{"formula": "single adatom of Sb at a step of type A (square microfacet) on Hf(0001)", "xc": "r²SCAN+rVV10", "remark": "this method missed its lab check on barriers; the slab's magnetism may be an artefact", "step-edge crossing barrier for a downward hop, referenced to the adatom at the upper edge [eV]": 0.869}